Sc2NS [P63/mmc] by r²SCAN -> ΔEf -2.1 eV/atom
SrPd2Zn2 [I4/mmm] by r²SCAN -> ΔEf -0.6 eV/atom
WAlB MAB phase by r²SCAN -> ΔEf -0.3 eV/atom
Cu3GeTe4 [I-42m] by r2SCAN+rVV10 -> ΔEf -0.1 eV/atom
Na2VO3 [Pnma] by r2SCAN+rVV10 -> ΔEf -2.4 eV/atom
Ca8N [Fm-3m] by r²SCAN -> ΔEf -0.2 eV/atom
Sr8MnHf7N16 [C2/m] by r2SCANh -> ΔEf -1.4 eV/atom
Ce2RhGe3 [Pmm2] by r²SCAN -> ΔEf -0.9 eV/atom
W2O4(PO4) [P2_12_12_1] by r²SCAN -> ΔEf -2.3 eV/atom
tetragonal Ru2Si3 by r2SCAN+rVV10 -> ΔEf -0.6 eV/atom
Sc4BiS2 [Pnma] by r²SCAN -> ΔEf -1.4 eV/atom
Ba2VS4 [Pnma] by r²SCAN -> ΔEf -1.9 eV/atom